DFT results

Formula & System & Functional & mag. moment on the O (atomic spheres, 6.59 fs) [μ_B] & mag. moment on the O (atomic spheres, 14.89 fs) [μ_B] & mag. moment on the O (atomic spheres, 25.74 fs) [μ_B] & mag. moment on the O (atomic spheres, 39.44 fs) [μ_B] & mag. moment on the O (atomic spheres, 61.82 fs) [μ_B] \\
\hline
ruthenium (10-10) (clean starting surface, added oxygen coverage 8.7 nm⁻²) & recoil ejection of O from the surface, T = 0 K, cell area A = 0.92 nm², E_recoil = 6.022 eV, outward and ⊥ surface, outermost O bound to 3 substrate Ru atoms, single trajectory & r2SCAN molecular dynamics & 0.00 & 0.94 & 1.20 & 1.35 & 1.46 \\